r2SCAN+rVV10 gives polar orthorhombic ZrO2 (Pca2₁) with N on 3.12% of anion sites, charge-compensated by vacancies on 1.56% of O sites (epitaxial (001) film, 0% in-plane biaxial strain, Zr32O61N2 supercell, single domain, 1 = long axis, 3 = direction of P with fluorite as reference) (remark: not checked against measurements) a piezoelectric constant e33 of -1.26 C/m², a piezoelectric constant e31 of -1.32 C/m², a piezoelectric constant e32 of -1.66 C/m², a piezoelectric constant e15 of -0.18 C/m² and a piezoelectric constant e24 of 0.70 C/m².